## TiRuPdAl (space group No. 99)
r2SCAN meta-GGA results
absolute value of the nuclear quadrupole coupling constant of ruthenium: 23.8 MHz
highest pure quadrupole resonance frequency of ruthenium: 7.15 MHz
Vzz(Pd): -2.15 ×10²¹ V/m²
EFG asymmetry (Pd): 0.00
absolute value of the nuclear quadrupole coupling constant of palladium: 34.3 MHz
highest pure quadrupole resonance frequency of palladium: 10.3 MHz

## BaCu2SnS4 (space group C2)
HSE06 hybrid DFT results
computed bandgap energy: 2.1 eV
observed: BaCu2SnS4 (P31): band gap 2.05 eV

## CaGeF (space group R-3m)
r2SCAN meta-GGA results
splitting of the top two valence bands: 0.00 eV

## Zr5RuSb3 (space group P63/mcm)
r2SCAN meta-GGA results
Zr 4d projected DOS at the Fermi level (states/eV per Zr atom): 1.22
Ru 4d projected DOS at the Fermi level (states/eV per Ru atom): 0.90
Sb 5s projected DOS at the Fermi level (states/eV per Sb atom): 0.023
Sb 5p projected DOS at the Fermi level (states/eV per Sb atom): 0.21

## CsMnScSe₃ (space group No. 63)
r²SCAN+rVV10 results
mean Bader atomic volume of cesium: 36.7 Å³
mean Bader atomic volume of manganese: 13.7 Å³
mean Bader atomic volume of scandium: 11.0 Å³
mean Bader atomic volume of selenium: 35.5 Å³

## C₁₁H₁₁NO₄S (space group No. 2)
r²SCAN+rVV10 results
volume per atom: 9 Å3/atom

## Sc6SiTe5 (space group C2/m)
r2SCAN meta-GGA results
stiffness matrix element C11: 106 GPa
stiffness matrix element C12: 32.7 GPa
stiffness matrix element C13: 40.3 GPa
stiffness matrix element C22: 105 GPa
stiffness matrix element C23: 41.4 GPa
stiffness matrix element C33: 98.9 GPa

## ZnSnTeO₆ (space group No. 150)
r2SCAN meta-GGA results
in-plane (ab) electron effective mass: 0.26 m_0
effective electron mass in the c direction: 0.30 m_0